Task: estimate the r2SCAN shifted to the HSE06 gap result for Ba2SmRuO6 (space group Fm-3m).
Answer: direct contribution to the absorption coefficient at 589 nm 0.00 per μm and photovoltaic efficiency limit of a 0.5 μm film from direct optical transitions 5.3 %

Task: estimate the r2SCAN shifted to the HSE06 gap result for Cr₄MnMgSe₈ (space group #216).
Answer: direct contribution to the absorption coefficient at 589 nm 4.8 per μm and photovoltaic efficiency limit of a 0.5 μm film from direct optical transitions 14.2 %

Q: What does r2SCAN shifted to the HSE06 gap give for AlRhFeTi (space group #216)?
A: The direct contribution to the absorption coefficient at 589 nm is 48 per μm and the photovoltaic efficiency limit of a 0.5 μm film from direct optical transitions is 32.9 %.

Task: estimate the r2SCAN shifted to the HSE06 gap result for full-Heusler AlNbFe₂ (space group #225).
Answer: direct contribution to the absorption coefficient at 589 nm 34 per μm and photovoltaic efficiency limit of a 0.5 μm film from direct optical transitions 31.6 %